{"formula": "Ra4SO3", "sg": "C2/m", "xc": "r²SCAN", "formation energy [eV/atom]": -2.37}